Al–ligand bond cleavage in Al(N(CH₃)₂)2* yielding Al(N(CH₃)₂)* and N(CH₃)₂* on the Al/Ni-terminated NiAl(110) slab; rev-vdW-DF2; r(Al···N) of the scissile bond in the transition structure 2.89 Å; imaginary frequency of the transition state (magnitude, rigid slab) 121 cm⁻¹; net QTAIM charge on the adsorbate in the transition state 0.15 e; zero-point energy correction to the forward activation energy -0.05 eV
AlH(N(CH₃)₂)* → AlH* + N(CH₃)₂* on the W(110) surface; rev-vdW-DF2; r(Al···N) of the scissile bond in the transition structure 2.94 Å; imaginary frequency of the transition state (magnitude, rigid slab) 123 cm⁻¹; net QTAIM charge on the adsorbate in the transition state -0.14 e; zero-point energy correction to the forward activation energy -0.06 eV
reaction Al(Me-amd)(CH3)* → Al(CH3)* + Me-amd* on Al-terminated RuAl(100), Me-amd: N,N'-dimethylacetamidinate; rev-vdW-DF2; r(Al···N) of the scissile bond in the transition structure 2.94 Å; imaginary frequency of the transition state (magnitude, rigid slab) 44 cm⁻¹; net QTAIM charge on the adsorbate in the transition state -1.32 e; zero-point energy correction to the forward activation energy 0.01 eV
Al(N(CH₃)₂)3Cl* → Al(N(CH₃)₂)2Cl* + N(CH₃)₂* on the Al/Sc-terminated Al₃Sc(111) surface; rev-vdW-DF2; r(Al···N) of the scissile bond in the transition structure 2.58 Å; imaginary frequency of the transition state (magnitude, rigid slab) 133 cm⁻¹; net QTAIM charge on the adsorbate in the transition state -1.27 e; zero-point energy correction to the forward activation energy -0.08 eV
reaction Al(iPr-amd)I2* → AlI2* + iPr-amd* on Al-terminated θ-CuAl2(001), iPr-amd: N,N'-diisopropylacetamidinate; rev-vdW-DF2 (remark: the saddle has no imaginary mode on a rigid slab; the surface itself rearranges; further bonds break past the saddle); r(Al···N) of the scissile bond in the transition structure 3.31 Å; net QTAIM charge on the adsorbate in the transition state -2.52 e; zero-point energy correction to the forward activation energy -0.06 eV
the reaction Al(N(CH3)2)F2* → AlF2* + N(CH3)2* on Al/Ir-terminated IrAl(110); rev-vdW-DF2; r(Al···N) of the scissile bond in the transition structure 2.80 Å; imaginary frequency of the transition state (magnitude, rigid slab) 187 cm⁻¹; net QTAIM charge on the adsorbate in the transition state -0.18 e; zero-point energy correction to the forward activation energy -0.05 eV
the reaction Al(N(CH3)2)(Me-amd)* → Al(N(CH3)2)* + Me-amd* on Al/Co-terminated CoAl(110), Me-amd: N,N'-dimethylacetamidinate; rev-vdW-DF2; r(Al···N) of the scissile bond in the transition structure 2.40 Å; imaginary frequency of the transition state (magnitude, rigid slab) 24 cm⁻¹; net QTAIM charge on the adsorbate in the transition state 0.22 e; zero-point energy correction to the forward activation energy -0.04 eV
reaction AlH(N(CH3)2)2* → AlH(N(CH3)2)* + N(CH3)2* on Al-terminated Al3Ta(110); rev-vdW-DF2; r(Al···N) of the scissile bond in the transition structure 2.74 Å; imaginary frequency of the transition state (magnitude, rigid slab) 184 cm⁻¹; net QTAIM charge on the adsorbate in the transition state -1.09 e; zero-point energy correction to the forward activation energy -0.04 eV
reaction Al(CH3CH(CH2)CH3)(N(CH3)2)* → Al(CH3CH(CH2)CH3)* + N(CH3)2* on Al-terminated γ-TiAl(110); rev-vdW-DF2; r(Al···N) of the scissile bond in the transition structure 3.36 Å; imaginary frequency of the transition state (magnitude, rigid slab) 80 cm⁻¹; net QTAIM charge on the adsorbate in the transition state -0.89 e; zero-point energy correction to the forward activation energy -0.03 eV
reaction Al(CH3CH(CH2)CH3)2(N(CH3)2)* → Al(CH3CH(CH2)CH3)2* + N(CH3)2* on Al-terminated Al3Ti(110); rev-vdW-DF2; r(Al···N) of the scissile bond in the transition structure 3.33 Å; imaginary frequency of the transition state (magnitude, rigid slab) 117 cm⁻¹; net QTAIM charge on the adsorbate in the transition state -0.88 e; zero-point energy correction to the forward activation energy -0.05 eV
reaction Al(Me-amd)* → Al* + Me-amd* on Ni(111), Me-amd: N,N'-dimethylacetamidinate; rev-vdW-DF2 (remark: DFT didn't follow the whole path); r(Al···N) of the scissile bond in the transition structure 2.83 Å; imaginary frequency of the transition state (magnitude, rigid slab) 35 cm⁻¹; net QTAIM charge on the adsorbate in the transition state 0.52 e; zero-point energy correction to the forward activation energy -0.01 eV